Computed values

orthorhombic BaCuF4 (space group No. 36), neutral vacancy on the copper sublattice, under copper-rich conditions
functional: r2SCAN
formation energy: 2.8 eV

Ba3SrIr2O9 (space group C2/c), neutral Ir vacancy, Ir-rich
functional: r2SCAN
formation energy: 4.9 eV

stannite-type CuInSe4Zn2, neutral vacancy on the zinc sublattice, under zinc-rich conditions
functional: r2SCAN
formation energy: 2.3 eV

triclinic FeLaN3 (space group No. 2), neutral vacancy on the nitrogen sublattice, 2i site at (0.3, 0.73, 0.09), N-rich conditions
functional: r2SCAN
formation energy: 0.3 eV

orthorhombic As6Sn2Sr5 (space group No. 55), neutral vacancy on the tin sublattice, under tin-rich conditions
functional: r2SCAN+rVV10
remark: ends as As on Sn's site beside a vacancy of As
formation energy: 2.0 eV

HP-O9P2V2, neutral vacancy on the phosphorus sublattice, under phosphorus-rich conditions
functional: r2SCAN+U
formation energy: 8.9 eV

tetragonal CoFe7 (space group No. 139), neutral vacancy on the cobalt sublattice, under cobalt-rich conditions
functional: r2SCAN
formation energy: 2.6 eV

tetragonal ordered CdTe0.2S0.8 (space group No. 119), neutral vacancy on the sulfur sublattice, 4f site (0, 0.5, 0.64), under S-rich conditions
functional: r2SCAN+rVV10
formation energy: 2.9 eV

tetragonal ordered CoGa0.75Al0.25 (space group No. 123), neutral vacancy on the aluminum sublattice, under aluminum-rich conditions
functional: r2SCAN
remark: ends as Co on Al's site beside a vacancy of Co
formation energy: 2.4 eV

hexagonal BaGeZn (space group No. 194), neutral vacancy on the barium sublattice, under barium-rich conditions
functional: r2SCAN
formation energy: 3.3 eV

Ba2YGaS5 (space group P-1), neutral Ga vacancy, Ga-rich
functional: r2SCAN+rVV10
formation energy: 4.4 eV

cubic AlMnRh2 (space group No. 225), neutral vacancy on the aluminum sublattice, under aluminum-rich conditions
functional: r2SCAN
formation energy: 4.4 eV

beta′-Mg9Si5, neutral vacancy on the silicon sublattice, in the silicon-rich limit, 4e position at fractional coordinates 0, 0, 0.1
functional: r2SCAN
formation energy: 0.7 eV

trigonal Bi2Ca4O9 (space group No. 165), neutral vacancy on the calcium sublattice, 4d (1/3, 2/3, z) with z = 0.31, Ca-rich chemical potentials
functional: r2SCAN
formation energy: 9.8 eV

triclinic Ba2Na2O2S4U (space group No. 2), neutral vacancy on the sulfur sublattice, 2i site at (0.32, 0.66, 0.82), S-rich conditions
functional: r2SCAN
formation energy: 2.1 eV

orthorhombic IrNiRuTa (space group No. 47), neutral vacancy on the tantalum sublattice, under tantalum-rich conditions
functional: r2SCAN
formation energy: 4.6 eV

hexagonal Nb3S6Ti (space group No. 182), neutral vacancy on the sulfur sublattice, under sulfur-rich conditions
functional: r2SCAN
formation energy: 4.0 eV

Co2Si-type GeNi2, neutral vacancy on the germanium sublattice, under germanium-rich conditions
functional: r2SCAN
formation energy: 1.6 eV

NTi, neutral vacancy on the titanium sublattice, under titanium-rich conditions
functional: r2SCAN
formation energy: 3.0 eV

triclinic Gd2O14S2Te2Zn (space group No. 2), neutral vacancy on the tellurium sublattice, under tellurium-rich conditions
functional: r2SCAN
formation energy: 6.3 eV

monoclinic CuNb2O6 (space group No. 14), neutral vacancy on the copper sublattice, under copper-rich conditions
functional: r2SCAN
formation energy: 3.4 eV

orthorhombic Cr4Sc2Si5 (space group No. 72), neutral vacancy on the silicon sublattice, 8j site at (0.08, 0.56, 0), Si-rich conditions
functional: r2SCAN
formation energy: 1.8 eV

Cu3Au-type MnNi3, neutral vacancy on the nickel sublattice, under nickel-rich conditions
functional: r2SCAN
formation energy: 2.1 eV

orthorhombic MnSi2Zr (space group No. 55), neutral vacancy on the zirconium sublattice, Wyckoff position 4g (0.17, 0.18, 0), Zr-rich limit
functional: r2SCAN
formation energy: 3.8 eV

rhombohedral BBe2F2O3Rb (space group No. 167), neutral vacancy on the oxygen sublattice, under oxygen-rich conditions
functional: r2SCAN
formation energy: 7.3 eV

full-Heusler HfNi2Sn (space group No. 225), neutral vacancy on the tin sublattice, under tin-rich conditions
functional: r2SCAN
remark: ends as Ni on Sn's site beside a vacancy of Ni
formation energy: 1.4 eV

Sr2CuO3 (space group Immm), neutral O vacancy, site 2d at 0.5 0 0.5, O-rich
functional: r2SCAN
formation energy: 2.8 eV

rhombohedral BiLa3O6 (space group No. 148), neutral vacancy on the oxygen sublattice, 18f site at (0.03, 0.22, 0.4), O-rich conditions
functional: r2SCAN
formation energy: 4.6 eV

WC-type BRu, neutral vacancy on the ruthenium sublattice, under ruthenium-rich conditions
functional: r2SCAN
formation energy: 3.9 eV

Ruddlesden-Popper O4Sr2Ti (space group No. 139), neutral vacancy on the strontium sublattice, under strontium-rich conditions
functional: r2SCAN
formation energy: 8.9 eV

monoclinic GaAlO3 (space group C2/m), neutral Ga vacancy, Ga-rich
functional: r2SCAN
formation energy: 9.7 eV

triclinic Cu6La4MnS10 (space group No. 2), neutral vacancy on the lanthanum sublattice, 2i site at (0.22, 0.43, 0.67), La-rich conditions
functional: r2SCAN
formation energy: 7.1 eV